Calculated properties

| compound | space group | method | result |
|---|---|---|---|
| Hg4I7Br | P-1 | r²SCAN+rVV10 | density 6.22 g/cm³; energy above competing phases 10 meV/atom; cohesive energy 1.57 eV/atom |
| rhombohedral Sc3S2 | #166 | r²SCAN+rVV10 | density 3.41 g/cm³; energy above competing phases 10 meV/atom; cohesive energy 5.48 eV/atom; states at Fermi level 0.55 per eV per atom |
| double perovskite UCaSr2O6 | - | r²SCAN | density 5.98 g/cm³; energy above competing phases -18 meV/atom; cohesive energy 6.21 eV/atom |
| monoclinic SnSe3 | #11 | optB86b-vdW | density 5.36 g/cm³; energy above competing phases 85 meV/atom; states at Fermi level 0.09 per eV per atom |
| rhombohedral Mn3Ag4O8 | #155 | r²SCAN+U | density 6.81 g/cm³; energy above competing phases -31 meV/atom |
| trigonal Hf3BN2 | #164 | r²SCAN | density 12.80 g/cm³; energy above competing phases 69 meV/atom; cohesive energy 7.32 eV/atom; states at Fermi level 0.19 per eV per atom |
| cubic InTe3 | #204 | r²SCAN | density 5.36 g/cm³; energy above competing phases 248 meV/atom; cohesive energy 2.34 eV/atom; states at Fermi level 0.67 per eV per atom |
| cubic Rh3Ce | #221 | r²SCAN | density 11.37 g/cm³; energy above competing phases -66 meV/atom; cohesive energy 5.73 eV/atom; states at Fermi level 0.78 per eV per atom |
| orthorhombic In2BaSe4 | #70 | r²SCAN+rVV10 | density 5.19 g/cm³; energy above competing phases -35 meV/atom; cohesive energy 3.87 eV/atom |
| monoclinic V2TiC3 | #12 | r²SCAN | density 5.55 g/cm³; energy above competing phases 44 meV/atom; cohesive energy 6.83 eV/atom; states at Fermi level 0.46 per eV per atom |
| Zr5O2 | C2/c | r²SCAN+rVV10 | density 6.83 g/cm³; energy above competing phases 6 meV/atom; cohesive energy 6.84 eV/atom; states at Fermi level 0.34 per eV per atom |
| tetragonal AuLaO | #129 | r²SCAN | density 9.42 g/cm³; energy above competing phases -14 meV/atom; cohesive energy 5.80 eV/atom |